Computed values

(100) Sc2MgZr surface (P4/mmm, tetragonal), outermost layer half a layer of MgZr, subsurface 2 Sc | r2SCAN | outer atoms move out from slab middle (Mg): -0.04 Å | outer atoms move out from slab middle (Zr): -0.22 Å
(101) ErZnAsO surface (P4/nmm, tetragonal), outermost layer Er, subsurface ZnO | r2SCAN | outer atoms move out from slab middle (Er): -0.27 Å
(110) CaCu4Al8 surface (I4/mmm, tetragonal), outermost layer half a layer of CaCu2, subsurface 2 Al | r2SCAN | outer atoms move out from slab middle (Ca): 0.04 Å | outer atoms move out from slab middle (Cu): -0.32 Å
(001) TaNiP surface (Pnma, orthorhombic), outermost layer Ta, subsurface P | r2SCAN | outer atoms move out from slab middle (Ta): -0.15 Å
(001) LaPt2Cu3 surface (Cmmm, orthorhombic), outermost layer half a layer of LaCu2, subsurface Pt2Cu | r2SCAN | outer atoms move out from slab middle (La): -0.40 Å | outer atoms move out from slab middle (Cu): -0.06 Å
Sr3SiO5 (tristrontium silicate) (I4/mcm, tetragonal), (101) surface plane, outermost layer half a layer of O, subsurface O and Sr | r2SCAN | outer atoms move out from slab middle (O): -0.32 Å
Sn2Se3 (tin sesquiselenide) (Pnma, orthorhombic), (101) surface plane, outermost layer Sn, subsurface half a layer of Se and Se | r2SCAN+rVV10 | outer atoms move out from slab middle (Sn): -0.12 Å
(10-10) Zr10Si7 surface (P-31m, trigonal), outermost layer 2 Si, subsurface 2 Zr | r2SCAN | outer atoms move out from slab middle (Si): -0.06 Å
(210) pyrite-type GeN2 surface, outermost layer half a layer of N, subsurface half a layer of Ge, half a layer of N and N | r2SCAN | outer atoms move out from slab middle (N): -0.04 Å
Zr2Sb (I4/mmm), (110) surface, ending in half a plane of Zr over ZrSb | r2SCAN | outer atoms move out from slab middle (Zr): -0.10 Å
(010) C18H32MnN2O8P2 surface (P-1, triclinic), outermost layer H, subsurface H, CH (out of CH2O), 2 H (out of C2H3), H, C2H (out of C2H3), CO, HO (out of CH2O), H, P and 2 H | r2SCAN+rVV10 | outer atoms move out from slab middle (H): 0.14 Å
Ta4N5 (I4/m), (001) surface, ending in Ta4N5 over Ta4N5 | r2SCAN | outer atoms move out from slab middle (Ta): -0.13 Å
(101) Ni4Ir3 surface (I4/mmm, tetragonal), outermost layer half a layer of Ni, subsurface half a layer of Ir, half a layer of Ni, Ir, Ni and Ni | r2SCAN | outer atoms move out from slab middle (Ni): -0.27 Å
ZnInAsTe (R3m), (11-20) surface, ending in ZnInAsTe over ZnInAsTe | r2SCAN+rVV10 | outer atoms move out from slab middle (As): 0.29 Å | outer atoms move out from slab middle (Zn): -0.48 Å | outer atoms move out from slab middle (In): -0.54 Å | outer atoms move out from slab middle (Te): 0.18 Å
(310) Ca5TeSe4 surface (I4/m, tetragonal), outermost layer Ca, subsurface Ca3TeSe4 | r2SCAN+rVV10 | outer atoms move out from slab middle (Ca): -0.09 Å
(100) C2H6O6P2Pu surface (P21/c, monoclinic), outermost layer H, subsurface 2 H | r2SCAN+rVV10 | outer atoms move out from slab middle (H): 0.03 Å